Computed values

With HSE06 hybrid DFT, we obtain for Sc2C (R-3m) (remark: doubtful) a theoretical E_g (direct) of 0.354 eV.

Calculations on MgZrSiO5 (Cc) with B3LYP yield a theoretical band-gap energy of 6.35 eV.

With HSE06 hybrid DFT, we obtain for ordered SrTe0.6S0.2Se0.2 (Cm) a formation energy per atom of -2.06 eV per atom.

With r2SCAN+D3(BJ), we obtain for ordered InSe0.5S0.5 (Cm) (under uniaxial strain of +2% in the [010] direction) a strain energy of 1.723 meV/atom and an applied uniaxial stress (σ > 0 for tension) of 1.086 GPa.

With PET-OMAD-S (machine-learned potential), we obtain for MgZr3N (Pmmm) a lowest ω_opt(Γ) (< 0 if imaginary) of 134.5 cm-1.

Calculations on BeZn3Se2STe (Cm) with mTASK yield an average electron effective mass of 0.25 m₀.

With DFT (PBEsol), we obtain for ZrNbN2 (P-6) (on the lattice of ZrWN2) a near-Fermi-level density of states (DOS, window half-width ≈ 0.4 eV) of 0.410 states/eV per atom.

With r2SCAN meta-GGA, we obtain for Ta5ZrCN2 (P3m1) a V/N of 13.9 Å³/atom.

With r2SCAN+rVV10, we obtain for LiFe2IO6 (R3) a formation energy per atom of -1.31 eV per atom.

With HSE06 hybrid DFT, we obtain for ordered Zn0.5Hg0.5Se0.5S0.25Te0.25 (Pm) an average electron effective mass of 0.08 m₀.

With PET-OMat-S (machine-learned potential), we obtain for B6P2AsSb3 (P3m1) a V/N of 15.4 Å³/atom.

Calculations on AlSiCN (P3m1) (+2.4% biaxial strain in the (0001) plane, other dimensions held) with HSE06 hybrid DFT yield a theoretical E_g (direct) of 5.033 eV.